First-principles data

one H atom on free-standing monolayer h-BN with a four-atom hole (one N and its three neighbours) whose 6 rim atoms each carry one H; r2SCAN+rVV10 (remark: changing places with one of the sheet's atoms may be far easier); ZPE correction to the sheet-crossing activation energy from the adsorbed state: 0.04 eV
one chlorine atom on suspended defect-free monolayer 1H-MoS2; r2SCAN+rVV10 (remark: bonds of the sheet break open; new bonds form within the sheet; the atom probably desorbs more easily than it passes); ZPE correction to the sheet-crossing activation energy from the adsorbed state: 0.02 eV